Computed values

Crystal	Symmetry	Case	lab value	Theory	Remark	Result
CaMg2Bi2	P-3m1	-	-	PET-OMat-S (machine-learned potential)	-	shear modulus (Hill average) 20.29 GPa; Young's modulus (Hill average) 50.90 GPa; elastic constant C11 64.62 GPa; elastic constant C12 24.39 GPa; elastic constant C13 19.77 GPa; elastic constant C33 55.25 GPa
WSe3 (tungsten selenide)	#221	-	-	PET-MAD-S 1.6 (machine-learned potential)	-	shear modulus (Hill average) 22.41 GPa; Young's modulus (Hill average) 61.45 GPa; elastic constant C11 176.1 GPa; elastic constant C12 31.06 GPa; elastic constant C44 7.31 GPa
cubic PbHfO3	-	-	-	PBEsol+U	-	shear modulus (Hill average) 93.16 GPa; Young's modulus (Hill average) 238.8 GPa; elastic constant C11 362.6 GPa; elastic constant C12 92.34 GPa; elastic constant C44 72.34 GPa
HfMoSi (hafnium molybdenum silicide)	#46	-	-	PET-OMAD-S (machine-learned potential)	-	shear modulus (Hill average) 88.27 GPa; Young's modulus (Hill average) 225.8 GPa; Poisson's ratio (Hill average) 0.279; longitudinal speed of sound in a polycrystal 5.255 km/s; transverse speed of sound in a polycrystal 2.910 km/s; elastic Debye temperature 382.5 K
CdNi2Si	P63/mmc	-	-	SevenNet-l3i5 (machine-learned potential)	-	shear modulus (Hill average) 49.07 GPa; Young's modulus (Hill average) 128.7 GPa; elastic constant C11 203.3 GPa; elastic constant C12 97.27 GPa; elastic constant C13 84.38 GPa; elastic constant C33 125.4 GPa
intermetallic CoNi2Al	#166	-	-	PET-OMat-S (machine-learned potential)	-	shear modulus (Hill average) 73.88 GPa; Young's modulus (Hill average) 193.3 GPa; elastic constant C11 273.1 GPa; elastic constant C12 119.3 GPa; elastic constant C13 94.07 GPa; elastic constant C33 357.9 GPa
half-Heusler NbRuSb	F-43m	-	-	DFT (PBE)	-	shear modulus (Hill average) 66.25 GPa; Young's modulus (Hill average) 175.8 GPa; elastic constant C11 259.0 GPa; elastic constant C12 124.7 GPa; elastic constant C44 65.66 GPa
R8 Si	R-3	-	Si (Fd-3m): shear modulus = 66.6 GPa (isotropic aggregate from single-crystal data), microindentation hardness = 1150 kgf/mm², transverse speed of sound = 5.5 km/s; Si (cubic, Fd-3m): longitudinal speed of sound = 8.98 km/s (0 K); Si (phase not stated): Young's modulus = 160 GPa (membrane material), Poisson's ratio = 0.22 (single crystal, listed for {111} silicon)	DFT (PBEsol)	doubtful	shear modulus (Hill average) 61.09 GPa; Young's modulus (Hill average) 148.2 GPa; Poisson's ratio (Hill average) 0.213; Vickers hardness (empirical estimate) 9.224 GPa; longitudinal speed of sound in a polycrystal 7.987 km/s; transverse speed of sound in a polycrystal 4.822 km/s
RuSe2 (ruthenium selenide)	#58	on the lattice of FeSe2	-	DFT (PBE)	-	shear modulus (Hill average) 93.53 GPa; Young's modulus (Hill average) 245.3 GPa; Poisson's ratio (Hill average) 0.311; longitudinal speed of sound in a polycrystal 6.348 km/s; transverse speed of sound in a polycrystal 3.323 km/s
Ca3Ag3PAs2	P-6	-	-	PET-OMat-S (machine-learned potential)	-	shear modulus (Hill average) 37.47 GPa; Young's modulus (Hill average) 93.30 GPa; elastic constant C11 107.4 GPa; elastic constant C12 34.06 GPa; elastic constant C13 38.51 GPa; elastic constant C33 112.0 GPa
GaNO4	#82	-	-	DFT (PBEsol)	-	shear modulus (Hill average) 25.78 GPa; Young's modulus (Hill average) 66.80 GPa; elastic constant C11 94.12 GPa; elastic constant C12 19.26 GPa; elastic constant C13 48.49 GPa
GeCdZn4O6	Cm	-	-	SevenNet-l3i5 (machine-learned potential)	-	shear modulus (Hill average) 22.50 GPa; Young's modulus (Hill average) 62.79 GPa; Poisson's ratio (Hill average) 0.395; longitudinal speed of sound in a polycrystal 4.872 km/s; transverse speed of sound in a polycrystal 2.027 km/s; elastic Debye temperature 285.2 K